First-principles data

## hexagonal boron nitride, C$_\text{N}$–B$_\text{N}$ complex, at the measured lattice, charge 0, spin 1/2, about C1 symmetry, nucleus: B with 2 N at 1.43 to 1.45 Å and 1 C at 1.54 Å, 2.56 Å from the atom with the most spin
hybrid DFT (HSE06) results
remark: in a test radical the isotropic part was over 25% off the all-electron value
A(¹¹B) principal value (smallest in magnitude): 9.22 MHz
intermediate-magnitude principal value of A(¹¹B): 10.2 MHz
largest-magnitude principal value of A(¹¹B): 15.8 MHz
core contribution to A$_{iso}$(¹¹B): -1.79 MHz